compound & space group & case & theory & remark & result \\
\hline
ordered Hf$_{0.5}$Zr$_{0.5}$O$_{2}$ & Pc, no. 7 & La replacing Hf, M$_{tot}$ = 3 μ_B at q = +2, M$_{tot}$ = 2 μ_B at q = +1 & DFT-r2SCAN & the same atoms are lower as another defect; the spin is unsure; one charge would lose its carrier to a band; such energies were too low in their lab check & classical (Franck-Condon) emission energy for radiative electron capture at charge +2 3.91 eV \\
amorphous 2:1:2 indium-gallium-zinc oxide & - & In atom (bonded to 6 O at 2.14 to 2.21 Å), defect-free quenched configuration #6 & HSE06 on r2SCAN geometries & such values missed their lab check, which had only other elements; a learned potential made the glass & C_Q(¹¹⁵In) -110 MHz \\
aqueous-phase deprotonation step [Pb(C$_{2}$H$_{6}$O$_{7}$P$_{2}$)(H$_{2}$O)$_{3}$] → [Pb(C$_{2}$H$_{5}$O$_{7}$P$_{2}$)(H$_{2}$O)$_{3}$]⁻ + H⁺ & - & ligand, in any protonation state: 1-hydroxyethane-1,1-diphosphonate & ωB97M-V/SMD//B3LYP-D4 with 12 explicit outer waters & this method missed its lab check; the method's mean absolute error on like measurements is 1.6 log units & pKa value at 25 °C 3.8; standard Gibbs free energy of reaction at 25 °C 21.7 kJ/mol \\
one Au atom on free-standing monolayer 1T-HfSe2 with one Se vacancy in the upper face & - & - & RPBE on r2SCAN+rVV10 geometries & the same calculation in r2SCAN+rVV10 missed its lab check & energy relative to an adatom on the pristine sheet at the transition state for passing through 0.39 eV \\
tetragonal Nb$_{4}$N$_{3}$ & I4/mmm, no. 139 & vacancy-assisted Li migration, substituting for Nb, as a complex with a vacant Nb site & DFT-r2SCAN & - & QTAIM (Bader) net atomic charge of Li at the saddle point 0.88 e; m_Li at the TS 0 μ_B; defect relaxation volume in the saddle-point configuration -4.3 Å^3; minimum Li-N distance at the transition state 2.08 Å; minimum Li-Nb distance at the transition state 2.68 Å \\
Ru(acac)2(CO)2 adsorbed on Ru(0001) precovered with 5.7 NH per nm² & - & 1.59 nm² cell, acac: acetylacetonate & optB88-vdW//rev-vdW-DF2 & the same calculation in rev-vdW-DF2 missed its lab check on clean surfaces & ΔE$_{ads}$ relative to the clean surface (positive = weaker adsorption) 0.46 eV \\
a shorted capacitor of polar (Pca21) Hf0.5Zr0.5O2 (001) on Ti-ended TiN(111) and under Nb-ended NbN(111) & - & 8 cation planes thick, ordered alloy, rock-salt TiN and rock-salt NbN strained to fit the film, abrupt single-domain model, polarization counted from cubic fluorite & LDA on r2SCAN+rVV10 geometries & not checked against measurements; an electrode reconstructed; a band edge may be pinned at the Fermi level; electrons in the film probably pin an interface's barrier & average electron barrier of the two contacts, poled up minus poled down -0.06 eV \\
MeOH adsorbed on α-quartz SiO2(0001) with 9.7 F per nm² & - & molecular adsorption, coverage 0.70 nm⁻² & HSE06-D3//r2SCAN+rVV10 & not checked against measurements & binding energy to the surface (negative if bound) -0.36 eV \\
hafnon (HfSiO$_{4}$) & - & Zn replacing Hf, spin magnetic moments of 0 and 1 μB in charge states 0 and -1, respectively, metastable in charge state -1 & HISS + one-dimensional multiphonon theory with HSE06 coupling & a lower electronic state was found; one charge is never the lowest (negative U); one vibration describes it poorly; from an extrapolated curve; such values missed their lab check badly, and real capture can be far faster & σ$_{n}$ (direct multiphonon, 300 K, q = 0) 5.4e-16 cm² \\
reaction Ni(CH2CHCH2)(Cp)* → Ni(cyclo[CCHCHCHCH])(CH2CHCH2)* + H* on Al-terminated Ni2Al3(10-11) & - & - & harmonic transition-state theory on RPBE//rev-vdW-DF2 & the path may rise further; only an estimate, as no saddle converged & base-10 logarithm of the forward reaction rate constant in s⁻¹ at 200 °C 9.9; base-10 logarithm of the forward reaction rate constant in s⁻¹ at 300 °C 10.3; base-10 logarithm of the forward reaction rate constant in s⁻¹ at 400 °C 10.6; log10 of the reactive uptake coefficient per gas-surface collision at T = 300 °C -4.0 \\
gas-phase reaction Hf(CH3)2Cp2 + cyclo[OSiH2OSiH2OSiH2OSiH2] → Hf(OSiH2OSiH2OSiH2OSiH2(cyclo[CHCHCHCHCH]))(CH3)2Cp & - & second reactant: a molecular model of a siloxane ring of four Si; surface modeled: silica & ωB97M-V//ωB97X-D3(BJ) & not checked against measurements; another of the model's groups binds in the highest saddle, which may lie too low & ΔH‡ (298 K, singlet path, vs. separated reactants) 154.3 kJ/mol \\
perovskite SrZrO$_{3}$ with 1 Zr replaced by Zn and 2 Sr by La in a supercell of 8 formula units & - & most stable configuration found, fully relaxed, P1 symmetry, pseudocubic a ≤ b ≤ c & DFT-PBEsol & the same calculation in PBEsol on the r2SCAN+rVV10 structure missed its lab check & ε$_{∞}$,aa 4.71; high-frequency relative permittivity ε$_{∞}$ in the b direction 4.78; clamped-ion dielectric constant in the c direction 4.76 \\
Ge & - & substitutional Ta atom, at the measured lattice, charge -1, spin 1, about Td symmetry, nucleus: Ge with 3 Ge at 2.44 Å and 1 Ta at 2.52 Å, 2.52 Å from the atom with the most spin, mean of 4 alike & r2SCAN on HSE06 geometries & the isotropic part lacks core polarization & isotropic ⁷³Ge hyperfine constant 12.7 MHz; ⁷³Ge dipolar hyperfine constant T (A∥ = a$_{iso}$ + 2T) 0.31 MHz \\
amorphous In-Zn oxide (In:Zn = 5:1) & - & O atom (bonded to 3 In; 2.80 Å from the defect) at interstitial H (charge -1; as H on metal; nearest metals Zn at 1.8 Å, In at 2.0 Å, In at 3.3 Å, In at 3.3 Å and In at 3.4 Å) & DFT-r2SCAN & such values missed their lab check; a learned potential made the glass; usually not the lowest form at this charge; the sign means little, as η is near 1 & nuclear quadrupole coupling constant C_Q of ¹⁷O 4.45 MHz; EFG asymmetry parameter η 0.97 \\
gaseous InI3 & - & name: indium triiodide & G0W0@ωB97X-D3(BJ)//ωB97X-D3(BJ) & not checked against measurements & BE of occupied level 8 (levels counted from the highest, degeneracies grouped) 21.5 eV; BE of occupied level 9 (levels counted from the highest, degeneracies grouped) 26.0 eV \\
OH⁻/N(CH$_{3}$)$_{4}$⁺ etching of the Ge-H bond of the GeH$_{2}$(SiH$_{3}$)-H cluster (model for SiGe) in water & - & direct mechanism with no adduct intermediate, 3 additional explicit waters, preformed etchant complex at 1 mol/L & ωB97M-V/C-PCM//B3LYP-D4 & this method missed its lab check; the change with temperature is unreliable; rough, as its top isn't a saddle; ωB97M-V's barriers for Ge and SiGe are far above those from measured etch rates & log₁₀(k$_{TST}$/s⁻¹) per bond (80 °C, [preassociated etchant] = 1 M) -7.1 \\